We ran r²SCAN+rVV10 on the reaction O-H* + Co(acac)3 → O-Co(acac)2* + Hacac (first ligand exchange) on α-cristobalite SiO2(101) with 4.9 single Si-OH groups per nm² (1.63 nm² slab cell) and found that its d(Co-O) of the new bond, product is 1.84 Å. When XeF2 adsorbed on amorphous HfO2 with 6.7 F per nm² (coverage 0.84 per nm², reacted: split into Xe (unbound) and 2 × F (on Hf), 2 Xe-F bonds opened) is calculated with RPBE-D3//r²SCAN+rVV10 (remark: not checked against measurements; one small patch, and a learned potential made the glass; the surface is metastable, as it has a lower form; other products may be lower), the reactive adsorption energy from the gas (negative if exothermic) is -1.97 eV.